Formula & Space group & Functional & Remark & Formation energy [eV/atom] \\
\hline
Al4Ta3 & Immm & MS-PBEl & - & -0.16 \\
MgSc2GeO6 & P-6m2 & RPA@r2SCAN & - & -2.96 \\
Cu4PbSrO6 & C2/m & SevenNet-0 (machine-learned potential) & - & -1.03 \\
Zn2In3AlO8 & R-3m & DFT-LDA & doubtful: it includes the strain energy of another functional's geometry & -2.05 \\
K2CdGeSe3S & P2 & PET-OMat-S (machine-learned potential) & - & -0.81 \\
Sc5SbBi4 & Immm & r²SCAN & - & -0.91 \\
Al3CoPt2 & P4/mmm & GGA-PBEsol & - & -0.83 \\
W2NbAl5 & I4/mmm & MS2 & doubtful: it includes the strain energy of another functional's geometry & -0.12 \\
V2Se3 & C2/m & r2SCAN+D3(BJ) & - & -0.81 \\
SnGe2S3 & P2_1/m & rev-vdW-DF2 & - & -0.42 \\
BaPd3Ni2 & P6/mmm & HSE & - & -0.21 \\
Bi3Mg4Rb & P4/mmm & GGA-PBEsol & - & -0.37 \\